DFT results

Q: What does transition-state theory on rev-vdW-DF2//r²SCAN+rVV10 give for the reaction [C4H10O3P]* + Mo(cht)(CO)3 → [C4H10O3P]Mo(cht)(CO)2* + CO (Mo(cht)(CO)3 = tricarbonyl(cycloheptatriene)molybdenum) at a full inhibitor layer of butylphosphonic acid (bound by BuPO3H2 + OH* → PC4H10O3* + H2O; 3.4 per nm²), less one molecule per cell, on OH-terminated amorphous SiO₂ (4.1 OH nm⁻²) (lateral cell area 1.45 nm², under 10 Pa of gas) (remark: not checked against measurements; an unconfirmed saddle; one patch of a glass that a learned potential made; the slab has a lower form; with estimated vibrations)?
A: The Arrhenius Ea of the reaction from the adsorbed state at 250 °C is 1.24 eV, the log10 of the forward rate constant from the adsorbed state (s⁻¹) at 250 °C is 1.3, the log10(k_−1/s⁻¹) for the reverse step at 250 °C is 9.4 and the log10 of the fraction of impinging molecules that react at 250 °C is -12.2.